Simulation summary

We ran ωB97M-V without VV10//ωB97X-D3(BJ) on gaseous MnO (name: manganese monoxide) (remark: not checked against measurements) and found that its mean static electronic polarizability is 7.15 Å³. We ran ωB97X-D3(BJ) on the TS of the ligand exchange ReF6(g) + Si2H6(g) → ReHF5(g) + SiH3SiH2F(g) (doublet path) and found that its Si-F distance (forming bond) is 2.09 Å and its Si-F Mayer bond order (forming bond) is 0.32. We ran DFT (r2SCAN) on Al segregated at the Σ5 (210)[001] symmetric tilt grain boundary in fcc Cu (substituting for Cu 1.1 Å from the boundary plane, one solute atom per 0.86 nm²) (remark: this method missed its lab check) and found that its segregation energy from a substitutional site in bulk Cu (negative if bound) is 0.01 eV. When gaseous Si(OMe)(OEt) (name: ethoxo(methoxo)silicon) is calculated with binary-encounter-Bethe (BEB) theory on Hartree-Fock orbitals with an ωB97M-V threshold (remark: not checked against measurements), the electron-impact ionization rate coefficient (Maxwellian electrons, kT = 2 eV) is 3.3e-16 m³/s, the electron-impact ionization rate coefficient (Maxwellian electrons, kT = 3 eV) is 2.5e-15 m³/s, the electron-impact ionization rate coefficient (Maxwellian electrons, kT = 5 eV) is 1.6e-14 m³/s and the electron-impact ionization rate coefficient (Maxwellian electrons, kT = 10 eV) is 8.8e-14 m³/s. We ran a mean-field microkinetic model on optB88-vdW//rev-vdW-DF2 (worse than guessing on published processes) on thermal ALD of CoSi2 on Si-terminated CoSi2(111) from CoCl2, then Si3H8 (doses: 10 Pa for 2 s then 100 Pa for 10 s, with 5 s purges) (remark: this model missed its lab check; growth from the precursor alone may be false; some by-products' volatility is assumed; saturation is unsure, as dense layers rebuild the surface; a dose's limit may be the assumed depth at some temperatures) and found that its lowest temperature of the ALD window (scanned from 50 to 400 °C) is 175 °C and its highest temperature of the ALD window (scanned from 50 to 400 °C) is 275 °C. We ran PBE0-D3(BJ)//ωB97X-D3(BJ) on the gas-phase oxidative addition Rh(acac)(cod) + HCl → RhH(acac)(cod)Cl (acac: acetylacetonate, cod: 1,5-cyclooctadiene) (remark: the same calculation in ωB97M-V missed its lab check on transition metals' reaction enthalpies; a species has a lower, rearranged form) and found that its reaction enthalpy at 298 K is 6.1 kJ/mol. When the Be + Zr system (two neutral atoms in free space) (lowest electronic state found, classical scattering by the repulsive part of the potential, by centre-of-mass energy) is calculated with scalar-relativistic Hartree-Fock (remark: not checked against measurements), the momentum-transfer cross section (at 100 eV) is 2.31 Å², the momentum-transfer cross section (at 300 eV) is 1.22 Å², the momentum-transfer cross section (at 1000 eV) is 0.528 Å² and the momentum-transfer cross section (at 3000 eV) is 0.209 Å². When the reaction Si-Si + H2O → Si-OH + H-Si of one molecule with one Si-Si bond in a-SiOₓ (x = 1.5, Si44O66 model) (lowest found in a search over such bonds) is calculated with PBE0-D3(BJ) on r2SCAN+rVV10 geometries (remark: the same calculation in r2SCAN+rVV10 missed its lab check on reaction energies; the glass is a bond-switching model), the reaction energy (from the free gas and the empty glass, negative if favourable) is -1.29 eV. We ran RPBE on B substituting for Ag in an off-center position in silver (Ag) in Fm-3m (remark: not checked against measurements) and found that its formation energy relative to that of B's most stable site is 0.80 eV. We ran transition-state theory on r2SCAN+rVV10 on the reaction O-H* + Ru(dmbd)(CO)3 → O-Ru(CO)3(dmbd·H)* (Ru(dmbd)(CO)3 = tricarbonyl(2,3-dimethylbutadiene)ruthenium) at a full inhibitor layer of (dimethylamino)trimethylsilane (bound by SiMe3(NMe2) + H* → SiC3H9* + C2H7N; 2.8 per nm²), less one molecule per cell, on amorphous SiO2 with 4.1 OH per nm² (1.45 nm² cell, gas at 10 Pa) (remark: not checked against measurements; one patch of a glass that a learned potential made; the slab has a lower form; with estimated vibrations) and found that its Arrhenius activation energy of the reaction from the adsorbed state (250 °C) is 2.16 eV, its log10 of the prefactor of the reaction from the adsorbed state in s⁻¹ (250 °C) is 11.1, its log10 of the rate constant of the reaction from the adsorbed state in s⁻¹ (250 °C) is -9.7, its log10 of the reverse rate constant in s⁻¹ (250 °C) is 1.4 and its log10 of the forward rate per site in s⁻¹, ignoring the reverse reaction (250 °C) is -18.9. When an O atom (bonded to 2 In and 1 Ga; 2.37 Å from the defect) at interstitial H (charge -1; as a hydroxyl; nearest metals Zn at 2.5 Å, Ga at 2.5 Å, In at 2.7 Å, In at 2.8 Å and Ga at 3.0 Å) in amorphous In-Ga-Zn-O (In:Ga:Zn = 3:2:1) is calculated with LAK on r2SCAN geometries (remark: such values missed their lab check; a learned potential made the glass; metals trap two of the electrons, and in HSE06 such forms are almost never as stable as charge +1), the quadrupole coupling C_Q of ¹⁷O is 4.83 MHz. When an O atom (bonded to 1 In and 2 Ga; 3.11 Å from the defect) at an O vacancy (charge 0; the missing O was bonded to 3 In and 1 Ga; nearest metals Ga at 1.8 Å, In at 1.8 Å, In at 2.2 Å, In at 2.5 Å and Ga at 3.3 Å) in a-InGaO (In:Ga = 1:1) is calculated with LAK on r2SCAN geometries (remark: such values missed their lab check; a learned potential made the glass), the quadrupole coupling C_Q of ¹⁷O is 2.23 MHz. When an O atom (neighbours Ga at 1.90 Å (which has 4 O), Zn at 2.02 Å (5 O), Zn at 2.07 Å (4 O), Zn at 2.10 Å (5 O); 3.96 Å from the defect) at an O vacancy (charge 0; the missing O was bonded to 1 In, 1 Ga and 1 Zn; nearest metals Ga at 1.4 Å, Zn at 1.5 Å, In at 2.8 Å, Ga at 3.3 Å and Zn at 3.5 Å) in amorphous In-Ga-Zn-O (In:Ga:Zn = 1:1:4) is calculated with r2SCAN with a full core hole (remark: such values missed their lab check; a learned potential made the glass), the shift of the onset of the O K-edge absorption (relative to the same atom without the defect) is -0.23 eV and the shift of the centroid of the O K-edge absorption (relative to the same atom without the defect) is -0.19 eV. When Hf-site Co in free-standing 1T-HfS2 single layer is calculated with hybrid DFT (HSE06) (remark: such values missed their lab check), the transition level above valence band (+1/0) is 0.12 eV, the transition level below conduction band (+1/0) is 2.06 eV, the transition level relative to the vacuum level (+1/0) is -6.94 eV, the transition level above valence band (0/-1) is 0.77 eV, the transition level below conduction band (0/-1) is 1.41 eV and the transition level relative to the vacuum level (0/-1) is -6.29 eV. We ran r2SCAN with semicore states on the 24 Zn atoms in amorphous In-Ga-Zn oxide (In:Ga:Zn = 3:1:2) (defect-free, quenched sample 3) (remark: such values missed their lab check; a learned potential made the glass) and found that its mean size of the quadrupole coupling C_Q of ⁶⁷Zn (over all) is 24.9 MHz, its mean size of the quadrupole coupling C_Q of ⁶⁷Zn (over the 18 bonded to 4 O) is 25.1 MHz and its mean size of the quadrupole coupling C_Q of ⁶⁷Zn (over the 5 bonded to 5 O) is 19.7 MHz. We ran hybrid DFT (HSE06) on an O vacancy near the interface of amorphous Al2O3 on β-Ga2O3(-201) (1.1 Å into the amorphous Al2O3 from interface 1, total charge +2, reaction: H in the O vacancy + H on a nearby anion → the vacancy + H2) (remark: one path at one site in one model; the products have a lower arrangement; not checked against measurements) and found that its reverse barrier is 0.26 eV. When the aqueous cleavage of the Si-Cl bond of SiCl(OH)2-Cl by water (helped by HF) (3 further explicit waters, etchant at 1 mol/L, associative path) is calculated with ωB97M-V/SMD//B3LYP-D4 (remark: this method missed its lab check; the change with temperature is unreliable), the Gibbs energy barrier at 80 °C (largest rise from the reactants or any minimum reached first) is 55.7 kJ/mol and the log10 of the Eyring rate per bond in s⁻¹ (80 °C, 1 mol/L of etchant) is 4.6. When S in place of one W atom 3.1 Å below the W(100) surface is calculated with r2SCAN+rVV10 on rescaled rev-vdW-DF2 geometries (remark: the same calculation in rev-vdW-DF2 missed its lab check on pure metals), the substitution energy (S taken from gaseous H2S minus H2, W returned to solid W) is 2.48 eV and the segregation energy (from the like site 4.6 Å deep, negative if this site is favored) is -0.74 eV. When the gas-phase dissociation Zn(acac)2⁻ → Zn(acac) + acac⁻ (acac: acetylacetonato) is calculated with ωB97M-V//ωB97X-D3(BJ) (remark: not checked against measurements), the dissociation energy at 0 K is 1.59 eV. We ran PBE0-D3(BJ)/SMD//B3LYP-D4 with no outer waters and a literature proton hydration energy on [Mo(OH)4(H2O)2] = [Mo(OH)5(H2O)]⁻ + H⁺ in aqueous solution (remark: the same calculation in ωB97M-V/SMD missed its lab check; the method's mean absolute error on like measurements is 4.1 log units) and found that its pKa at 25 °C is 10.9. We ran RPBE ΔSCF on r2SCAN+rVV10 geometries on a P atom (bonded to 3 O) of gaseous trimethoxyphosphine (P(OMe)3) (isolated molecule) and found that its core-level P 2p3/2 binding energy (from the vacuum level, calibrated to one measured line) is 138.02 eV and its core-level P 2p3/2 binding-energy shift (relative to P bonded to 3 H in gaseous PH3) is 0.98 eV. We ran r2SCAN-D4//ωB97X-D3(BJ) on the gas-phase dissociative ionization e⁻ + WOCl4(OH2) → WOCl4 + H2O⁺ + 2 e⁻ (remark: not checked against measurements) and found that its thermochemical threshold energy at 0 K is 12.96 eV. We ran transition-state theory on r2SCAN+rVV10 with PBEsol's prefactor on a lone rhodium adatom at an A step on Rh(111) whose edge has silver in every second site (remark: this method missed its lab check on barriers; the adatom is metastable, as it's lower once it enters or rearranges the surface; the program warned about an electronic state; the slab's magnetism may be an artefact; the added element's arrangement is assumed; the prefactor is assumed, and may be tenfold off) and found that its rate per path of descending the step by exchange (25 °C) is 1e+06 s⁻¹, its rate per path of descending the step by exchange (100 °C) is 2e+07 s⁻¹, its rate per path of descending the step by exchange (250 °C) is 5.7e+08 s⁻¹ and its rate per path of descending the step by exchange (400 °C) is 3.7e+09 s⁻¹. We ran DFT (r2SCAN) on a Ga atom (with a share of the trapped electrons; neighbours O at 1.84, 1.88 and 1.98 Å; nearest metal In at 2.65 Å; 2.17 Å from the defect) at an O vacancy holding one H (charge -1; as H on metal; the missing O was bonded to 3 In and 1 Ga; nearest metals Ga at 2.0 Å, Ga at 2.2 Å, In at 2.3 Å, In at 2.3 Å and In at 2.9 Å) in amorphous InGaZnO4 (remark: a learned potential made the glass; metals trap two of the electrons, and in HSE06 such forms are almost never as stable as charge +1; includes a lasting rearrangement of the glass) and found that its gain of s electrons in the atom's sphere (relative to the same atom without the defect) is 0.16.